{"formula": "V4Pt", "sg": "R-3m", "xc": "MEAM (force field)", "K0 [GPa]": 176}
{"formula": "V5InBC", "sg": "Imm2", "xc": "r2SCAN meta-GGA", "K0 [GPa]": 195}
{"formula": "Cd4Zn3S7", "sg": "Imm2", "xc": "PET-MAD-S 1.6 (machine-learned potential)", "K0 [GPa]": 66}
{"formula": "PbGeSe2", "sg": "Cm", "xc": "rev-vdW-DF2", "K0 [GPa]": 27}
{"formula": "t-HfO2", "xc": "r2SCAN meta-GGA", "K0 [GPa]": 206, "measured": "HfO2 (PbCl2 type, Pnma): bulk modulus 340 GPa"}
{"formula": "MgPdGa", "sg": "P-62m", "xc": "DFT (PBEsol)", "K0 [GPa]": 101}
{"formula": "SnSi3C2Ge2", "sg": "P3m1", "xc": "DFT (PBEsol)", "K0 [GPa]": 105}
{"formula": "Ta3V3Nb", "sg": "R-3", "xc": "PET-OMat-S (machine-learned potential)", "K0 [GPa]": 171}
{"formula": "V4O2HF7", "sg": "P1", "xc": "PET-OMat-S (machine-learned potential)", "K0 [GPa]": 62}
{"formula": "Sn3Ge2", "sg": "R3m", "xc": "PET-OMAD-S (machine-learned potential)", "K0 [GPa]": 46}
{"formula": "Ru2Ni3AlSi4", "sg": "Cmmm", "xc": "r2SCAN meta-GGA", "K0 [GPa]": 233}
{"formula": "Ti6AlPb", "sg": "P-3m1", "xc": "DFT (PBEsol)", "K0 [GPa]": 121}
{"formula": "In2Al5GaTe2Se2S4", "sg": "Cm", "xc": "PET-OMAD-S+D3(BJ) (machine-learned potential)", "K0 [GPa]": 37}
{"formula": "Zr6TeSe5", "sg": "P-62m", "xc": "r2SCAN meta-GGA", "K0 [GPa]": 118}
{"formula": "SrSi2", "sg": "P-3m1", "xc": "PET-MAD-S 1.6 (machine-learned potential)", "K0 [GPa]": 52, "measured": "SrSi2 (SrSi2 type, P4332): bulk modulus 50.3 GPa"}
{"formula": "Zn2InAsN4", "sg": "Pmn21", "xc": "PET-MAD-S 1.6 (machine-learned potential)", "K0 [GPa]": 160}
{"formula": "YNiGeSi", "sg": "Cmcm", "xc": "PET-OMat-S (machine-learned potential)", "K0 [GPa]": 108}
{"formula": "V10Mn", "sg": "C2/m", "xc": "SevenNet-l3i5 (machine-learned potential)", "K0 [GPa]": 181}
{"formula": "Mo2As3P", "sg": "P1", "xc": "PET-OMat-S (machine-learned potential)", "K0 [GPa]": 142}
{"formula": "KNa3H4", "sg": "Pm-3m", "xc": "CHGNet 0.3.0 (machine-learned potential)", "K0 [GPa]": 27}
{"formula": "SrInAlS4", "sg": "P4/nbm", "xc": "r2SCAN meta-GGA", "K0 [GPa]": 37}
{"formula": "Ti5WRu6", "sg": "Immm", "xc": "PET-OMat-S (machine-learned potential)", "K0 [GPa]": 218}
{"formula": "Pd4AuSn", "sg": "C2/m", "xc": "DFT (PBEsol)", "K0 [GPa]": 181}
{"formula": "YLuNi2In4", "sg": "Amm2", "xc": "HSE06 hybrid DFT", "K0 [GPa]": 88}
{"formula": "Mn2ReCdGe2", "sg": "Cccm", "xc": "DFT (PBEsol)", "K0 [GPa]": 130}
{"formula": "ZrTiCo2Ni12", "sg": "I4/mmm", "xc": "EAM (force field)", "K0 [GPa]": 165}
{"formula": "Sc8Mg3ZnGa4", "sg": "Pm-3m", "xc": "PET-OMat-S (machine-learned potential)", "K0 [GPa]": 65}
{"formula": "Mn2Al3Ga3", "sg": "C222", "xc": "HSE06 hybrid DFT", "remark": "doubtful", "K0 [GPa]": 65}
{"formula": "TiIrO4", "sg": "I41md", "xc": "DFT (PBEsol)", "K0 [GPa]": 260}
{"formula": "CoAuSn2", "sg": "P-3m1", "xc": "DFT (PBEsol)", "K0 [GPa]": 121}
{"formula": "HfNb3Mo2N6", "sg": "P3m1", "xc": "DFT (PBEsol)", "K0 [GPa]": 336}
{"formula": "La3Y5ScGa6", "sg": "F222", "xc": "PET-MAD-S 1.6 (machine-learned potential)", "K0 [GPa]": 54}